First-principles data

Calculations on an O atom (neighbours Zn at 1.88 Å (which has 3 O), Ga at 1.94 Å (4 O), Zn at 2.04 Å (4 O), Zn at 2.22 Å (4 O); 2.75 Å from the defect) at an O vacancy (charge +2; the missing O was bonded to 4 Zn; nearest metals Zn at 2.1 Å, Zn at 2.6 Å, Zn at 2.8 Å, Zn at 2.9 Å and Ga at 3.5 Å) in amorphous phase of In-Ga-Zn-O with 1:3:6 cation stoichiometry (1 eV line broadening, absolute energy scale set by the measured peak of ZnO) with r2SCAN with half a core hole (remark: not checked against measurements; a learned potential made the glass) yield an O K-edge XANES peak height (absolute cross section, peak 1 of 3) of 1.18 Mb, an oxygen K-edge photoabsorption cross section at peak 2 of 3 of 1.19 Mb and an O K-edge XANES intensity at the top of peak 3 of 3 (as a cross section) of 0.61 Mb.

With r2SCAN with a full core hole, we obtain for an O atom (of a hydroxyl; neighbours Ga at 1.83 Å (which has 4 O), In at 2.18 Å (5 O); H at 0.986 Å; 0.99 Å from the defect) at interstitial H (charge +1; as a hydroxyl; nearest metals Ga at 2.3 Å, Ga at 2.5 Å, Zn at 2.6 Å, In at 2.7 Å and Zn at 3.2 Å) in amorphous phase of In-Ga-Zn-O with 2:2:1 cation stoichiometry (1 eV line broadening, absolute energy scale set by the measured peak of ZnO) (remark: not checked against measurements; a learned potential made the glass) an O K-edge XANES peak height (absolute cross section, peak 1 of 2) of 0.59 Mb and an oxygen K-edge photoabsorption cross section at peak 2 of 2 of 1.71 Mb.

With r2SCAN with half a core hole, we obtain for an O atom (neighbours Ga at 1.83 Å (which has 4 O), Ga at 1.85 Å (4 O), Ga at 2.01 Å (5 O)) in non-crystalline Ga₂O₃ (defect-free, melt-quenched sample 8, broadened by 1 eV, energy scale aligned to the experimental peak of ZnO) (remark: not checked against measurements; a learned potential made the glass) an O K-edge XANES peak height (absolute cross section, peak 1 of 2) of 1.37 Mb and an oxygen K-edge photoabsorption cross section at peak 2 of 2 of 1.13 Mb.

With LAK with a full core hole on r2SCAN geometries, we obtain for an O atom (neighbours Ga at 1.91 Å (which has 4 O), Ga at 1.92 Å (4 O), Ga at 1.95 Å (5 O); 1.63 Å from the defect) at an O vacancy (charge +2; the missing O was bonded to 2 Ga and 1 Zn; nearest metals Ga at 1.8 Å, Zn at 2.4 Å, Ga at 2.5 Å, Ga at 3.2 Å and Ga at 3.5 Å) in amorphous Ga-Zn oxide (Ga:Zn = 5:1) (1 eV broadening, energy scale calibrated to ZnO's measured peak) (remark: not checked against measurements; a learned potential made the glass) an O K-edge XANES peak height (absolute cross section, peak 1 of 3) of 1.38 Mb, an oxygen K-edge photoabsorption cross section at peak 2 of 3 of 0.80 Mb and an O K-edge XANES intensity at the top of peak 3 of 3 (as a cross section) of 0.63 Mb.

Calculations on an O atom (of a hydroxyl; neighbours Ga at 1.89 Å (which has 4 O), Ga at 2.11 Å (5 O); H at 0.971 Å; 0.97 Å from the defect) at interstitial H (charge +1; as a hydroxyl; nearest metals Ga at 2.4 Å, Ga at 2.5 Å, Ga at 3.2 Å, Ga at 3.2 Å and In at 3.5 Å) in amorphous phase of In-Ga-Zn-O with 2:3:1 cation stoichiometry (1 eV line broadening, absolute energy scale set by the measured peak of ZnO) with r2SCAN with half a core hole (remark: not checked against measurements; a learned potential made the glass; includes a lasting rearrangement of the glass) yield an O K-edge XANES peak height (absolute cross section, peak 1 of 2) of 1.41 Mb and an oxygen K-edge photoabsorption cross section at peak 2 of 2 of 1.39 Mb.

With r2SCAN with a full core hole, we obtain for an O atom (neighbours Ga at 1.81 Å (which has 4 O), Ga at 1.85 Å (4 O), In at 2.08 Å (5 O)) in a-InGaZnO₄ (low density, 5.24 g/cc) (defect-free, melt-quenched sample 5, broadened by 1 eV, energy scale aligned to the experimental peak of ZnO) (remark: not checked against measurements; a learned potential made the glass) an O K-edge XANES peak height (absolute cross section, peak 1 of 3) of 1.10 Mb, an oxygen K-edge photoabsorption cross section at peak 2 of 3 of 1.11 Mb and an O K-edge XANES intensity at the top of peak 3 of 3 (as a cross section) of 0.40 Mb.

With r2SCAN with a full core hole, we obtain for an O atom (of a hydroxyl; neighbours In at 2.16 Å (which has 6 O), In at 2.45 Å (6 O); H at 0.970 Å; 0.97 Å from the defect) at interstitial H (charge +1; as a hydroxyl; nearest metals In at 2.5 Å, In at 2.7 Å, Ga at 3.0 Å, In at 3.2 Å and In at 3.3 Å) in amorphous phase of In-Ga-Zn-O with 1:4:1 cation stoichiometry (1 eV line broadening, absolute energy scale set by the measured peak of ZnO) (remark: not checked against measurements; a learned potential made the glass) an O K-edge XANES peak height (absolute cross section, peak 1 of 2) of 1.49 Mb and an oxygen K-edge photoabsorption cross section at peak 2 of 2 of 0.79 Mb.

With r2SCAN with a full core hole, we obtain for an O atom (neighbours Ga at 1.84 Å (which has 5 O), Ga at 1.85 Å (5 O), In at 2.17 Å (6 O)) in amorphous ternary oxide containing indium and gallium in a mole ratio of 1 to 2 (defect-free, melt-quenched sample 6, broadened by 1 eV, energy scale aligned to the experimental peak of ZnO) (remark: not checked against measurements; a learned potential made the glass) an O K-edge XANES peak height (absolute cross section, peak 1 of 4) of 0.97 Mb, an oxygen K-edge photoabsorption cross section at peak 2 of 4 of 0.88 Mb, an O K-edge XANES intensity at the top of peak 3 of 4 (as a cross section) of 0.84 Mb and an O K-edge XAS peak cross-section (peak 4 of 4) of 0.38 Mb.

Calculations on an O atom (neighbours Zn at 2.02 Å (which has 4 O), Zn at 2.02 Å (4 O), Zn at 2.05 Å (4 O), In at 2.15 Å (5 O); 1.66 Å from the defect) at an O vacancy (charge +2; the missing O was bonded to 1 In and 3 Zn; nearest metals Zn at 1.8 Å, In at 2.5 Å, Zn at 2.5 Å, Zn at 2.6 Å and In at 3.3 Å) in amorphous In-Zn oxide (In:Zn = 1:2) (1 eV broadening, energy scale calibrated to ZnO's measured peak) with LAK with a full core hole on r2SCAN geometries (remark: not checked against measurements; a learned potential made the glass; includes a lasting rearrangement of the glass) yield an O K-edge XANES peak height (absolute cross section, peak 1 of 3) of 0.83 Mb, an oxygen K-edge photoabsorption cross section at peak 2 of 3 of 0.84 Mb and an O K-edge XANES intensity at the top of peak 3 of 3 (as a cross section) of 0.40 Mb.

With r2SCAN with half a core hole, we obtain for an O atom (neighbours Ga at 1.86 Å (which has 4 O), In at 2.13 Å (4 O), In at 2.19 Å (5 O); 1.49 Å from the defect) at an O vacancy (charge +2; the missing O was bonded to 2 In and 1 Ga; nearest metals Ga at 1.8 Å, In at 2.4 Å, In at 2.6 Å, Zn at 3.2 Å and In at 3.5 Å) in amorphous phase of In-Ga-Zn-O with 5:1:6 cation stoichiometry (1 eV line broadening, absolute energy scale set by the measured peak of ZnO) (remark: not checked against measurements; a learned potential made the glass) an O K-edge XANES peak height (absolute cross section, peak 1 of 2) of 1.28 Mb and an oxygen K-edge photoabsorption cross section at peak 2 of 2 of 0.47 Mb.

Calculations on an O atom (neighbours Ga at 1.87 Å (which has 4 O), Ga at 1.95 Å (4 O), Zn at 2.07 Å (4 O), Zn at 2.16 Å (4 O); 2.89 Å from the defect) at an O vacancy (charge +2; the missing O was bonded to 3 Zn; nearest metals Zn at 2.1 Å, Zn at 2.7 Å, Zn at 2.7 Å, Ga at 3.2 Å and Zn at 3.3 Å) in amorphous ternary oxide containing gallium and zinc in a mole ratio of 1 to 2 (1 eV line broadening, absolute energy scale set by the measured peak of ZnO) with r2SCAN with a full core hole (remark: not checked against measurements; a learned potential made the glass; includes a lasting rearrangement of the glass) yield an O K-edge XANES peak height (absolute cross section, peak 1 of 3) of 1.32 Mb, an oxygen K-edge photoabsorption cross section at peak 2 of 3 of 0.64 Mb and an O K-edge XANES intensity at the top of peak 3 of 3 (as a cross section) of 0.44 Mb.

With r2SCAN with a full core hole, we obtain for an O atom (of a hydroxyl; neighbours Zn at 1.91 Å (which has 4 O), Zn at 1.95 Å (4 O), Zn at 2.07 Å (4 O); H at 1.017 Å; 1.02 Å from the defect) at interstitial H (charge +1; as a hydroxyl; nearest metals Zn at 2.2 Å, Zn at 2.4 Å, Zn at 2.5 Å, Ga at 2.7 Å and Zn at 2.9 Å) in amorphous ternary oxide containing gallium and zinc in a mole ratio of 2 to 1 (1 eV line broadening, absolute energy scale set by the measured peak of ZnO) (remark: not checked against measurements; a learned potential made the glass) an O K-edge XANES peak height (absolute cross section, peak 1 of 3) of 1.43 Mb, an oxygen K-edge photoabsorption cross section at peak 2 of 3 of 0.48 Mb and an O K-edge XANES intensity at the top of peak 3 of 3 (as a cross section) of 0.45 Mb.